HISS+SOC gives Ra2HgSeO6 (space group Fm-3m) (remark: doubtful) a computed energy band gap of 1.3 eV.
r2SCAN predicts that Al2 Si4 W3 (space group C2, #5) has a bulk resistivity at room temperature of 48 μΩ cm.
LDA gives S2 Se4 W1 Zr2 (space group P3m1, #156) an atomic volume of 21 Å³/atom.
Stillinger-Weber (force field) predicts that S1 Zn1 (space group P3m1, #156) (-1.5% biaxial strain in the (10-10) plane) has a frequency of the lowest Γ-point optical mode (negative values denote imaginary frequencies) of 33.45 cm⁻¹.